| Crystal | Functional | Remark | Result |
|---|---|---|---|
| single Mo adatom on 1 ML pseudomorphic Pd/Cu(100) | RPBE | not checked against measurements; a lower route may have been missed; the adatom is metastable, as it's lower once it enters or rearranges the surface; the adatom is partly embedded, or the surface buckles under it; probably depends on the cell's size; functionals disagree on its spin; the added element's arrangement is assumed | adatom migration barrier for hopping in the most favorable direction 0.549 eV; barrier for replacement of a surface-layer atom by the adatom (exchange process) 0.524 eV |
| a single Ru adatom on Ru(0001) with Mg in a quarter of its top layer | RPBE | not checked against measurements; the added element's arrangement is assumed | adatom migration barrier for hopping in the most favorable direction 1.716 eV; barrier for replacement of a surface-layer atom by the adatom (exchange process) 2.297 eV |
| one Mo adatom on pseudomorphic 2 ML Mo/W(110) | r²SCAN+rVV10 | not checked against measurements; the added element's arrangement is assumed | adatom migration barrier for hopping in the most favorable direction 0.615 eV |